According to DFT-PBEsol, La$_{4}$PTe$_{3}$ (Pm-3m) has a B$_{0}$ of 66 GPa.

At the DFT-HSE06 level, LaMgBN (P4/nmm) shows a computed bandgap energy of 0.00 eV.

At the DFT-PBE level, B2 ZrRu (Pm-3m) (-3% biaxial strain in the (001) plane) shows a ρλ product along [001] of 12.26 10⁻¹⁶ Ω m², an energy difference ΔE with respect to the unstrained lattice of 36.23 meV/atom and a direction-averaged in-plane stress σ$_{ip}$ (positive for tension) of -11.52 GPa.

At the DFT-r2SCAN level, D022 VAl$_{3}$ (-0.8% uniaxial deformation along [110]) shows a volume of 14.3 Å³/atom.

At the DFT-PBEsol level, NiSb (P6$_{3}$/mmc) (cell parameters taken from NiAs) shows a density of states N(E) averaged over approximately E$_{F}$ ± 0.2 eV of 0.290 states/eV per atom, an isotropic shear modulus μ (Hill approximation) of 87.26 GPa, an isotropic Young's modulus in the Voigt–Reuss–Hill (VRH) scheme of 239.2 GPa, a second-order elastic constant C$_{11}$ of 400.6 GPa, a second-order elastic constant C$_{12}$ of 310.4 GPa and a second-order elastic constant C$_{13}$ of 244.2 GPa.

At the EAM (force field) level, CoCuAl3 (P3m1) shows a volume of 15.7 Å³/atom.

At the DFT-PBEsol level, ScNi$_{2}$Si$_{2}$ (I4/mmm) shows a second-order elastic constant C$_{33}$ of 252.0 GPa, a second-order elastic constant C$_{44}$ of 80.26 GPa, a ν$_{VRH}$ of 0.317, an isotropic aggregate V$_{P}$ of 6.729 km s⁻¹, a v$_{t}$ (polycrystal) of 3.481 km s⁻¹ and a Debye temperature from elastic wave velocities of 486.4 K.

According to DFT-PBEsol, TaAl$_{5}$ (P6$_{3}$22) has a formation energy from the elements of -0.17 eV per atom.